Computed values

[TM] Ca3Ag3Ga in #2, Hg_Ga defect, sublattice concentration 1/4 (remark: doubtful: it includes the strain energy of another functional's geometry): energy of substitution = 0.1 eV